r2SCAN predicts that Hf$_{6}$VSb$_{2}$ (P$\bar{6}$2m) ([1$\bar{1}$00]–[0001] shear strain: +5.4%) has an avg. NN distance r$_{NN}$ of 2.786 Å, a d$_{min}$(V–first shell) of 2.584 Å and a longest V–neighbour distance in the first coordination sphere of 2.669 Å.
r2SCAN gives Zr$_{5}$MnRh$_{4}$ (P4/mmm) (cell parameters taken from Ti$_{5}$MnRh$_{4}$) an avg. NN distance r$_{NN}$ of 2.644 Å and a ⟨d⟩ from the Zr site to its 14 NNs of 2.832 Å.
PBEsol predicts that monoclinic Ga9Mn3Y (C2/m) (under uniaxial strain of +3% in the [001] direction, other dimensions fixed) has an avg. NN distance r$_{NN}$ of 2.576 Å, a d$_{min}$(Mn–first shell) of 2.500 Å and a longest Mn–neighbour distance in the first coordination sphere of 2.720 Å.
r2SCAN gives Y$_{2}$Cu$_{4}$As$_{5}$ (I4/mmm) (under uniaxial strain of +1.6% in the [110] direction, other dimensions fixed) an avg. NN distance r$_{NN}$ of 2.610 Å, a d$_{min}$(As–first shell) of 2.443 Å and a longest As–neighbour distance in the first coordination sphere of 3.044 Å.